Calculated properties

1. a single Ru adatom on Ag(111): r²SCAN+rVV10 (remark: this method missed its lab check on metal adatoms) adatom adsorption energy, E_ads = E(slab+atom) − E(slab) − E(atom) -2.679 eV
2. lone Mo adatom on a single pseudomorphic Mo layer supported on Ta(110): RPBE (remark: the same calculation in r2SCAN+rVV10 missed its lab check on metal adatoms; the added element's arrangement is assumed) adatom adsorption energy, E_ads = E(slab+atom) − E(slab) − E(atom) -4.579 eV
3. isolated Mo(ads) on biaxially strained Cu(110) (ε = −1.5%, compressive): r²SCAN+rVV10 (remark: this method missed its lab check on metal adatoms; the adatom is metastable, as it's lower once it enters or rearranges the surface; functionals disagree on its spin) adatom adsorption energy, E_ads = E(slab+atom) − E(slab) − E(atom) -3.012 eV
4. isolated Pt adatom on the bare GaN(10-10) surface: HSE06+D3(BJ)//r²SCAN+rVV10 (remark: the same calculation in r2SCAN+rVV10 missed its lab check on metal adatoms) adatom adsorption energy, E_ads = E(slab+atom) − E(slab) − E(atom) -3.810 eV